Crystal; Case; Functional; Remark; Relaxed Si-H bond length, charge 0 [angstrom]; Harmonic Si-H stretching-mode wavenumber (q = 0) [cm⁻¹]; Anharmonic Si-H stretch LVM frequency, charge state 0 [cm⁻¹]; Harmonic Si-D stretching-mode wavenumber in the 0 charge state [cm⁻¹]; Anharmonic Si–D stretching-mode wavenumber (q = 0) [cm⁻¹]
B_Si + H near the Si3N4/Si(001) interface; 0.7 Å deep in Si, measured from interface 1; r²SCAN; "one site in one model; this method missed its lab check"; 1.490; 2181; 2117; 1569; 1536